First-principles data

clean amorphous InGaZnO4 surface, surface Zn atom (bonded to 3 O, and to N of the adsorbate; 1.5 Å below the adsorbate-free surface's top heavy atom) beside intact adsorbed SiMe3(NMe2), coverage = 0.86/nm2 by r2SCAN+rVV10 (remark: one small patch, and a learned potential made the glass) => distance from Zn to its nearest bonded O neighbour 1.92 Å, longest Zn–O bond length 2.07 Å, r(Zn_surf–N_ads) 2.07 Å
hydroxyl-covered wurtzite-type ZnO(0001) bearing 5.6 bridge-bonded OH groups per square nanometer, surface Zn atom (bonded to 4 O; 1.3 Å below the adsorbate-free surface's top heavy atom; one of 3 alike) beside the adsorbed product of the step O-ZnEt* + O3 → O-Zn(CH2CH2-OOOH)* (earlier: ZnEt2 binds at O-H and loses Et as C2H6), coverage = 0.92/nm2 by r2SCAN+rVV10 (remark: the slab has an unscreened polarization field; the product may have lower forms) => distance from Zn to its nearest bonded O neighbour 1.98 Å, longest Zn–O bond length 2.02 Å